Calculated properties

clean Ag(111), surface Ag atom (bonded to 9 Ag, and to Mo of the adsorbate; 0.1 Å below the adsorbate-free surface's top heavy atom) beside the adsorbed product of the step MoO2Cl2 → MoO2Cl* + Cl*, coverage 0.87 per nm² by r²SCAN+rVV10 (remark: the product may have lower forms) -> Ag-Ag bond length (min) 2.83 angstrom, longest Ag-Ag bond distance 2.94 angstrom, substrate–adsorbate bond distance d(Ag–Mo) 2.74 angstrom